Computed values

rev-vdW-DF2 gives a 5-layer stack of WSe2 in AbA CaC BcB CbC BaB stacking (sites lettered from the bottom, anions in capitals) (remark: not checked against measurements) an E_v vs. top-surface vacuum level of -5.111 eV and an energy of the conduction band bottom with the top-side vacuum level set to zero of -4.074 eV.
r2SCAN+rVV10 predicts that the etch reaction MgCl2(s) + CF3COOH(g) → MgCl(CF3COO)(g) + HCl(g) of crystalline MgCl2 [R-3m] has an energy change of the overall reaction per etched atom of 2.47 eV.
transition-state theory on r2SCAN+rVV10 gives the reaction Ti-O + HF → Ti-F + H-O of one molecule with one Ti-O bond in TiO2 (amorphous) (at one 1.88 Å bond picked for a low transition state, with the attacked Ti bonded to 6 O, and the leaving O to 3 Ti at angles of 94° and 131° to the bond) (remark: not checked against measurements; a learned potential made the glass; the search is unsure in glasses with a metal; the attacked bond doesn't fully break; a higher saddle may lie on the way; no tunnelling or back reaction) an intrinsic rate constant at 400 °C with the molecule in place at the bond (log10 of the value in s⁻¹) of 10.6, a log₁₀ k_eff (effective rate per bond in s⁻¹, equilibrium with 1 bar gas, 400 °C) of 6.3, an intrinsic rate constant at 900 °C with the molecule in place at the bond (log10 of the value in s⁻¹) of 11.3 and a log₁₀ k_eff (effective rate per bond in s⁻¹, equilibrium with 1 bar gas, 900 °C) of 6.0.
PW6B95-D3(BJ)//ωB97X-D3(BJ) predicts that the addition reaction VOCl3 + CH3OH → V(CH3O)(OH)Cl3 in the gas phase (remark: not checked against measurements) has an enthalpy of the singlet transition state relative to the separated reactants at 298 K of 112.6 kJ/mol.
HSE06-D3(BJ)//r2SCAN+rVV10 predicts that the reaction Al(NMe3)* + NMe3(g) → Al(NMe3)2* at the added Al atom (originally bonded to 5 F) on (01-12) face of α-AlF3 after addition of one AlF3 formula unit (1.92 nm² cell) (remark: not checked against measurements; a state may be metastable) has a ligand uptake energy (negative = exothermic) of -0.89 eV.
rev-vdW-DF2 predicts that the reaction C2H2* → 2 CH* on Si-terminated tetragonal MoSi2(112) precovered with 7.3 Si per nm² (1.24 nm² cell) (remark: this method missed its lab check on clean surfaces' barriers; the barrier may be too high, as the path starts above the reactants' lowest state; the surface itself rearranges; counts from the reactant's rearranged layer; the top may be too high, as its layer is in a higher form than the reactant's; the search may have missed a lower arrangement of the layer) has a reverse barrier height, E_b,rev, from products at infinite separation on the surface of 1.61 eV, an apparent activation energy relative to the gas-phase reactant of -0.60 eV and a ΔE_TS relative to the clean surface (gas-phase reference for both) of 0.64 eV.
r2SCAN+rVV10 gives the reaction NH2* + aniline → NHPh* + NH3 (surface group's replacement) on β-Si3N4(10-10) with 4.5 NH2 and 4.5 NH per nm² (1.32 nm² cell) (remark: not checked against measurements) a barrier height ΔE‡ referenced to the adsorbed reactant state of 1.73 eV, a barrier height measured from the separated reactants of 0.86 eV, a reverse barrier from the adsorbed products of 1.28 eV and an overall kinetic barrier (largest E_later − E_earlier over all pairs of states, counting desorption) of 1.73 eV.
r2SCAN+rVV10 gives the reaction [C5H7O2]* + Mo(cht)(CO)3 → [C5H7O2]Mo(cht)(CO)2* + CO (Mo(cht)(CO)3 = tricarbonyl(cycloheptatriene)molybdenum) at a full inhibitor layer of acetylacetone (enol) (bound by Hacac + OH* → C5H7O2* + H2O; 3.6 per nm²) on amorphous Al2O3 with 7.2 OH/nm² (1.11 nm² cell) (remark: not checked against measurements; one patch of a glass that a learned potential made; the slab has a lower form) a reaction energy with the products still adsorbed, referenced to the separated reactants of 0.92 eV.
ωB97X-D3(BJ) gives gaseous W(CO)(N2)⁻ (doublet, anion of: carbonyl(dinitrogen)tungsten) an internuclear separation R(W–C) of 1.867 Å, a center–ligand internuclear distance R(W–N) of 1.937 Å and a ∠C–W–N of 85 °.
r2SCAN+rVV10 gives the reaction HCl(g) → Cl* + H* (dissociative adsorption; Cl goes to the Ga adatom and H to the N rest atom) at an adatom and the nearest rest atom (bare Ga and bare N) on clean GaN(000-1) surface with gallium adatoms in a (2×2) arrangement (1.05 nm² cell) a Cl-Ga bond length of the newly formed bond in the product of 2.13 Å and a H-N bond length of the newly formed bond in the product of 1.02 Å.
PBEsol predicts that 6.25 cat.% Y + 3.12 cat.% Si co-doped tetragonal HfO2 (P42/nmc) with compensating O vacancies on 1.56% of O sites (stress-free, one quasi-random Hf29Y2SiO63 cell) (remark: the same calculation in r2SCAN+rVV10 missed its lab check) has an energy above the polar orthorhombic phase (Pca2_1) of 2.7 meV per formula unit.
PBE0-D3(BJ) gives gaseous GaF3(NHMe2) a coordination bond length Ga-F, central atom to ligand of 1.754 Å, a coordination bond length Ga-N, central atom to ligand of 2.028 Å, an IAO partial charge of the central Ga atom of 1.44 e and a q(Ga) of the central atom from Bader analysis of 2.05 e.
DD-PBE0 on HSE06 geometries gives Zn substituting for Si in orthorhombic Si2N2O (disilicon dinitride oxide) [Cmc2_1, #36] (charge -1, spin 1/2, about C1 symmetry, nucleus: O with 2 Si at 1.62 to 1.63 Å, 2.71 Å from the atom with the most spin) an isotropic ¹⁷O HFCC of -5.05 MHz, an axial component of the ¹⁷O hyperfine tensor, (A∥ − A_iso)/2 of -4.20 MHz, a quadrupolar coupling constant χ of oxygen-17 of -5.45 MHz and an integrated spin magnetization in the atom's Voronoi volume of 0.021 electrons.
ωB97X-D3(BJ) predicts that gaseous HfCl4(NMe3)⁻ (doublet, anion of: tetrachloro(trimethylamine)hafnium) has a shortest Hf–Cl bond length (central atom to ligand) of 2.428 Å, a longest Hf–Cl distance from the central atom to a ligand of 2.476 Å, an internuclear separation R(Hf–N) of 2.556 Å, a smallest chlorine–hafnium–chlorine angle of 91 °, a maximum Cl-Hf-Cl angle of 150 ° and a smallest Cl–Hf–N bond angle of 79 °.
ωB97M-V//ωB97X-D3(BJ) predicts that e + OAc → CH3 + CO2+ + 2e (dissociative ionization, gas phase) (parent molecule: the neutral radical of the acetato ligand) (remark: not checked against measurements) has a 0 K thermochemical threshold energy of 13.07 eV.
HISS gives N on C's site next to interstitial H in 4H-SiC [P63mc] (on the quasi-cubic site of C, net spin 1 μB at charge +1 and 0 μB at charge 0) (remark: one charge is never the lowest (negative U); such values missed their lab check) an emission FWHM at 0 K for electron capture in charge state +1 of 0.63 eV.